PBEsol on HSE06 geometries gives Rh on Zr's site in monoclinic ZrO2 (P21/c) (charge +2, spin 3/2, about C1 symmetry, nucleus: O with 3 Zr at 2.06 to 2.14 Å, 5.25 Å from the atom with the most spin) (remark: a lower, rearranged state exists) a ¹⁷O A<sub>iso</sub> of -1.43 MHz, an anisotropic part b of the ¹⁷O hyperfine interaction (A∥ = a<sub>iso</sub> + 2b) of -3.48 MHz and a ∫(ρ↑ − ρ↓) dV over the atom's Voronoi cell of 0.072 electrons. PBEsol on HSE06 geometries predicts that the B–Li complex (B<sub>Mg</sub>–Li<sub>Mg</sub>) in periclase (magnesia) (charge -1, spin 1/2, about Cs symmetry, nucleus: O with 6 Mg at 2.04 to 2.12 Å, 4.16 Å from the atom with the most spin, mean of 2 alike) has a ¹⁷O A<sub>iso</sub> of -14.4 MHz, an anisotropic part b of the ¹⁷O hyperfine interaction (A∥ = a<sub>iso</sub> + 2b) of -0.27 MHz, a ¹⁷O NQCC of -0.25 MHz and a ∫(ρ↑ − ρ↓) dV over the atom's Voronoi cell of 0.004 electrons. PBEsol on HSE06 geometries gives the Mg–vacancy complex (Mg<sub>Hf</sub>–V<sub>O</sub>) in HZO (Pc) (polar orthorhombic phase, Hf and Zr in alternate (001) planes, charge +1, spin 1/2, on the O site with 2 Hf and 1 Zr at a mean 2.11 Å, about C1 symmetry, nucleus: O with 2 Hf at 2.15 to 2.22 Å and 2 Zr at 2.20 to 2.22 Å, 2.73 Å from the atom with the most spin) (remark: this charge is never the stable one) a ¹⁷O A<sub>iso</sub> of -0.04 MHz, an anisotropic part b of the ¹⁷O hyperfine interaction (A∥ = a<sub>iso</sub> + 2b) of -3.42 MHz, a ¹⁷O NQCC of -1.55 MHz and a ∫(ρ↑ − ρ↓) dV over the atom's Voronoi cell of 0.019 electrons. HSE06 hybrid DFT predicts that the Zr–O complex (Zr<sub>Hf</sub>–O<sub>i</sub>) in monoclinic hafnium dioxide (charge -1, spin 1/2, about C1 symmetry, nucleus: O with 2 Hf at 2.04 to 2.14 Å and 1 Zr at 2.06 Å, 2.52 Å from the atom with the most spin) (remark: this charge is never the stable one) has a ¹⁷O A<sub>iso</sub> of -7.73 MHz, an anisotropic part b of the ¹⁷O hyperfine interaction (A∥ = a<sub>iso</sub> + 2b) of -5.61 MHz, a ¹⁷O NQCC of 1.02 MHz, a η<sub>Q</sub> of 0.70, a ∫(ρ↑ − ρ↓) dV over the atom's Voronoi cell of 0.030 electrons and a s contribution to the site's PAW-sphere spin magnetisation of 0.001 electrons.